DFT results

According to r2SCAN meta-GGA, Y2Sn5 (space group Pmmn) has a dω/dP of the highest-frequency phonon of 5.4 cm-1/GPa, a −d ln ω_max/d ln V of 1.86, a minimum mode Grüneisen parameter for frequencies at or above 50 cm-1 of 1.2 and an incompressibility of 62 GPa.
At the r2SCAN meta-GGA level, YMgNi4 (space group F-43m) shows a dω/dP of the highest-frequency phonon of 5.5 cm-1/GPa, a −d ln ω_max/d ln V of 2.45, a minimum mode Grüneisen parameter for frequencies at or above 50 cm-1 of 0.7 and an incompressibility of 132 GPa.
At the r2SCAN meta-GGA level, L10 NiCu (space group P4/mmm) shows a dω/dP of the highest-frequency phonon of 3.3 cm-1/GPa, a −d ln ω_max/d ln V of 2.17, a minimum mode Grüneisen parameter for frequencies at or above 50 cm-1 of 1.84 and an incompressibility of 192 GPa.
According to r2SCAN meta-GGA, SrNi2Si (space group Pmmn) has a dω/dP of the highest-frequency phonon of 6.4 cm-1/GPa, a −d ln ω_max/d ln V of 1.23, a minimum mode Grüneisen parameter for frequencies at or above 50 cm-1 of 0.49 and an incompressibility of 76 GPa.
According to r2SCAN meta-GGA, HfCoAs (space group Pnma) has a dω/dP of the highest-frequency phonon of 2.9 cm-1/GPa, a −d ln ω_max/d ln V of 1.93, a minimum mode Grüneisen parameter for frequencies at or above 50 cm-1 of 1.6 and an incompressibility of 194 GPa.
According to r2SCAN meta-GGA, Ba2Sn (space group Pnma) has a dω/dP of the highest-frequency phonon of 8.2 cm-1/GPa, a −d ln ω_max/d ln V of 1.60, a minimum mode Grüneisen parameter for frequencies at or above 50 cm-1 of 0.1 and an incompressibility of 21 GPa.
According to r2SCAN+rVV10, sulvanite Cu3NbTe4 (space group P-43m) has a dω/dP of the highest-frequency phonon of 2.1 cm-1/GPa, a −d ln ω_max/d ln V of 0.30, a minimum mode Grüneisen parameter for frequencies at or above 50 cm-1 of -0.2 and an incompressibility of 38 GPa.
At the r2SCAN meta-GGA level, HfIrSn (space group P-62m) shows a dω/dP of the highest-frequency phonon of 1.9 cm-1/GPa, a −d ln ω_max/d ln V of 1.64, a minimum mode Grüneisen parameter for frequencies at or above 50 cm-1 of 1.2 and an incompressibility of 178 GPa.